{"formula": "211 MAX phase V2AlC", "case": "(11-20) facet, film thickness 4.3 Å", "xc": "DFT-PBEsol", "average nearest-neighbor distance ⟨d_NN⟩ [Å]": 2.106, "distance between the top and bottom atomic planes of the slab [Å]": 2.927, "minimum distance between any two atoms [Å]": 1.918}